Simulation summary

Crystal	Space group	System	Functional	Result
ordered WS0.5Se1.5	P3m1	W-site Cr (CrW) (site 4 of 4), sublattice concentration 1/12	r²SCAN+rVV10	lattice constant a 3.259 Å; c-axis length 25.90 Å; mean distance between the dopant and its 6 nearest neighbours 2.444 Å; change in average atomic volume -0.659 %
ScCuIn	P63/mmc	-	DFT-r2SCAN	lattice constant a 4.500 Å; c-axis length 6.397 Å; calculated density 6.611 g cm⁻³; mean nearest-neighbour distance 2.749 Å; separation of the closest pair of atoms 2.598 Å
Sn3Ge2Si7	Cm	-	DFT-PBEsol	lattice constant a 13.39 Å; unit cell dimension b 4.024 Å; c-axis length 11.54 Å; calculated density 4.108 g cm⁻³; mean nearest-neighbour distance 2.426 Å; conventional-cell β 114.9 °
B20 NiSi	P213	Si-site Au (AuSi), sublattice concentration 1/16	DFT-r2SCAN	lattice constant a 4.486 Å; mean distance between the dopant and its 7 nearest neighbours 2.595 Å; change in average atomic volume 1.456 %